Calculated properties

With rev-vdW-DF2, we obtain for an ordered monolayer of the thiol C11H22S (R-SH → RS* + ½ H2, R = undec-10-enyl) on bare Cu(100) (4.51 molecules per nm², 2 per cell) (remark: this kind of calculation missed its lab check; without the metal adatoms that real thiolates bind; such tilts were far too large) a tail tilt ⟨θ⟩ from the surface normal of 37 deg.